DFT results

Formula, System, Functional, Remark, Result
Hf_Ga-H complex near the a-HfO₂/a-InGaZnO₄ interface, 2.9 Å into the a-InGaZnO₄ from interface 1, HISS, one site in one model; not checked against measurements, "binding energy E_b referenced to an isolated H atom, positive for a bound state, for the Fermi level at the valence band maximum of amorphous InGaZnO₄ 6.00 eV; binding energy E_b referenced to an isolated H atom, positive for a bound state, for the Fermi level at the middle of the amorphous InGaZnO₄ band gap 4.23 eV; hydrogen binding energy (positive when bound, relative to the free atom) for E_F at the bottom of the conduction band of amorphous InGaZnO₄ 2.45 eV"
an O vacancy with added H near the interface of amorphous Al2O3 on bixbyite In2O3(001), 7.3 Å into the bixbyite In2O3 from interface 1, HSE06, one site in one model; the passivant doesn't stay bonded at the defect; its depth differs with its charge; not checked against measurements, "BE w.r.t. free H atom (E_F at bixbyite In₂O₃ VB edge, positive = bound) 5.04 eV; binding energy relative to an isolated H atom with the Fermi level at midgap of bixbyite In₂O₃ (positive = bound) 3.74 eV"
Ge on Si's site with added H near the interface of amorphous SiO2 on amorphous InGaZnO4 (model 2), 2.5 Å into the amorphous SiO2 from interface 1, r²SCAN, one site in one model; not checked against measurements, "binding energy E_b referenced to an isolated H atom, positive for a bound state, for the Fermi level at the valence band maximum of amorphous InGaZnO₄ 4.23 eV; binding energy E_b referenced to an isolated H atom, positive for a bound state, for the Fermi level at the middle of the amorphous InGaZnO₄ band gap 3.48 eV; hydrogen binding energy (positive when bound, relative to the free atom) for E_F at the bottom of the conduction band of amorphous InGaZnO₄ 2.72 eV"
a Ge dangling bond (backed by two Si and one Ge) with added H near the interface of SiO2 on relaxed Si0.5Ge0.5(001), 0.9 Å into the Si0.5Ge0.5 from interface 1, HSE06, one site in one model; a lower structure may be missing; this method missed its lab check, "H binding energy at fixed charge state q = 0 (free-atom reference, positive = bound) 3.26 eV; energy cost of removing the bound H as a free atom with the Fermi energy at the valence band edge E_v of Si₀.₅Ge₀.₅ 3.26 eV; E_b vs. free H atom (E_F = E_v + E_g/2 in Si₀.₅Ge₀.₅, > 0 if bound) 3.10 eV; energy cost of removing the bound H as a free atom with E_F at the conduction band edge of Si₀.₅Ge₀.₅ 2.64 eV"
"missing O atom with H added, near the boundary of amorphous Al₂O₃ on amorphous InGaZnO₄", 6.6 Å into the a-InGaZnO₄ from interface 2, HSE06, one site in one model; includes a wider rearrangement of the stack; the passivant doesn't stay bonded at the defect; not checked against measurements, "H binding energy at fixed charge state q = +1 (free-atom reference, positive = bound) 3.13 eV; hydrogen binding energy (positive when bound, relative to the free atom) for E_F at the bottom of the conduction band of amorphous InGaZnO₄ 2.76 eV"
Ti_In-H complex near the a-HfO₂/a-In₃GaZn₂O₈ interface, 3.1 Å into the a-In₃GaZn₂O₈ from interface 1, r²SCAN, one site in one model; not checked against measurements, "binding energy E_b referenced to an isolated H atom, positive for a bound state, for the Fermi level at the valence band maximum of amorphous In₃GaZn₂O₈ 4.00 eV; binding energy E_b referenced to an isolated H atom, positive for a bound state, for the Fermi level at the middle of the amorphous In₃GaZn₂O₈ band gap 3.41 eV; hydrogen binding energy (positive when bound, relative to the free atom) for E_F at the bottom of the conduction band of amorphous In₃GaZn₂O₈ 2.82 eV"
"missing O atom with H added, near the boundary of amorphous HfO₂ on amorphous InGaZn₄O₇", 0.2 Å into the a-HfO₂ from interface 1, HSE06, one site in one model; the defect moves or rebonds away from this site; a lower structure may be missing; the passivant doesn't stay bonded at the defect; includes a wider rearrangement of the stack; not checked against measurements, "binding energy E_b referenced to an isolated H atom, positive for a bound state, for the Fermi level at the valence band maximum of amorphous InGaZn₄O₇ 5.02 eV; binding energy E_b referenced to an isolated H atom, positive for a bound state, for the Fermi level at the middle of the amorphous InGaZn₄O₇ band gap 3.79 eV; hydrogen binding energy (positive when bound, relative to the free atom) for E_F at the bottom of the conduction band of amorphous InGaZn₄O₇ 2.55 eV"
carbon substituting for silicon with added hydrogen close to the interface of SiO₂ with the (0001) and (000-1) faces of 4H-SiC, "in the 4H-SiC, 0.8 Å away from interface 1 with SiO₂, Si face (0001)", HSE06, one site in one model; the passivant doesn't stay bonded at the defect; not checked against measurements, "H binding energy at fixed charge state q = 0 (free-atom reference, positive = bound) 2.48 eV; hydrogen binding energy referenced to the isolated atom (Fermi energy at the center of the 4H-SiC bandgap, positive if favorable) 2.48 eV"
Mg_In-H complex near the a-HfO₂/a-In₂O₃ interface, 3.0 Å into the a-In₂O₃ from interface 1, HISS, one site in one model; not checked against measurements, "H binding energy at fixed charge state q = 0 (free-atom reference, positive = bound) 5.51 eV; hydrogen binding energy (positive when bound, relative to the free atom) for E_F at the bottom of the conduction band of amorphous In₂O₃ 3.65 eV"
Si dangling bond (backed by two O and one Si) with added H near the interface of SiO2 on Si(001) (model 2), 0.9 Å into the a-SiO₂ from interface 1, HISS, one site in one model; the defect moves or rebonds away from this site; a lower structure may be missing; the same calculation in HSE06 missed its lab check, "E_bind (isolated H atom reference, E_F = E_VBM(Si), > 0 if bound) 1.85 eV; H binding energy with respect to the isolated atom, Fermi energy at the centre of the Si band gap (positive if binding is favourable) 2.55 eV; H detachment energy to a free atom (electron chemical potential at the Si conduction band bottom, positive if bound) 3.25 eV"
O dangling bond (backed by one Ge) with added H near the interface of GeO2 on Ge(001) (model 2), 4.3 Å into the a-GeO₂ from interface 2, r²SCAN, one site in one model; a lower structure may be missing; includes a wider rearrangement of the stack; not checked against measurements, "E_bind (isolated H atom reference, E_F = E_VBM(Ge), > 0 if bound) 4.07 eV; H binding energy with respect to the isolated atom, Fermi energy at the centre of the Ge band gap (positive if binding is favourable) 3.94 eV; H detachment energy to a free atom (electron chemical potential at the Ge conduction band bottom, positive if bound) 3.81 eV"
"missing O atom with H added, near the boundary of amorphous Al₂O₃ on amorphous In₃GaZn₂O₈", 6.7 Å into the a-In₃GaZn₂O₈ from interface 2, r²SCAN, one site in one model; the defect moves or rebonds away from this site; a lower structure may be missing; the passivant doesn't stay bonded at the defect; includes a wider rearrangement of the stack; not checked against measurements, "binding energy E_b referenced to an isolated H atom, positive for a bound state, for the Fermi level at the valence band maximum of amorphous In₃GaZn₂O₈ 3.97 eV; binding energy E_b referenced to an isolated H atom, positive for a bound state, for the Fermi level at the middle of the amorphous In₃GaZn₂O₈ band gap 3.38 eV; hydrogen binding energy (positive when bound, relative to the free atom) for E_F at the bottom of the conduction band of amorphous In₃GaZn₂O₈ 2.79 eV"
"missing O atom with H added, near the boundary of amorphous Al₂O₃ on amorphous InGaZn₄O₇", 1.0 Å into the a-InGaZn₄O₇ from interface 1, r²SCAN, one site in one model; not checked against measurements, "H binding energy at fixed charge state q = +1 (free-atom reference, positive = bound) 3.40 eV"
an N dangling bond (backed by two Si) with added H near the interface of Si4O5N2 on Si(001), 4.5 Å into the amorphous Si4O5N2 from interface 2, HISS, one site in one model; a lower structure may be missing; not checked against measurements, "H binding energy at fixed charge state q = 0 (free-atom reference, positive = bound) 5.06 eV; E_bind (isolated H atom reference, E_F = E_VBM(Si), > 0 if bound) 5.00 eV; H binding energy with respect to the isolated atom, Fermi energy at the centre of the Si band gap (positive if binding is favourable) 4.30 eV; H detachment energy to a free atom (electron chemical potential at the Si conduction band bottom, positive if bound) 3.59 eV"
an O vacancy with added H near the interface of amorphous Al2O3 on amorphous InGa3Zn2O8, 1.2 Å into the amorphous Al2O3 from interface 1, HISS, one site in one model; includes a wider rearrangement of the stack; not checked against measurements, "H binding energy at fixed charge state q = +1 (free-atom reference, positive = bound) 3.50 eV"
W_Ga-H complex near the a-HfO₂/a-InGa₃Zn₂O₈ interface, 4.0 Å into the a-InGa₃Zn₂O₈ from interface 1, r²SCAN, one site in one model; includes a wider rearrangement of the stack; not checked against measurements, "binding energy E_b referenced to an isolated H atom, positive for a bound state, for the Fermi level at the valence band maximum of amorphous InGa₃Zn₂O₈ 5.15 eV; binding energy E_b referenced to an isolated H atom, positive for a bound state, for the Fermi level at the middle of the amorphous InGa₃Zn₂O₈ band gap 4.30 eV; hydrogen binding energy (positive when bound, relative to the free atom) for E_F at the bottom of the conduction band of amorphous InGa₃Zn₂O₈ 3.44 eV"